compound & symmetry & theory & remark & formation energy per atom [eV per atom] \\
\hline
Zr2Nb2CN3 & Cmmm & PET-OMat-S (machine-learned potential) & - & -1.22 \\
orthorhombic BaCa$_3$BiTe$_2$Br & Immm & PET-OMat-S (machine-learned potential) & - & -1.49 \\
orthorhombic PtZn$_2$Cu & Cmmm & DFT (LDA) & - & -0.33 \\
monoclinic GaSb$_4$As$_5$ & Cm & PET-MAD-S 1.6 (machine-learned potential) & - & -0.02 \\
Ga6P3As2Sb & Pmm2 & DFT (PBEsol) & - & -0.30 \\
rhombohedral ZrGe$_5$N$_8$ & R$\bar{3}$m & DFT (r2SCAN) & doubtful: two programs disagree under PBEsol & -0.20 \\
tetragonal ScAuAg & I4mm & SCAN & - & -0.75 \\
Ni2Ag3 & R-3m & MACE-MPA-0 (machine-learned potential) & - & 0.25 \\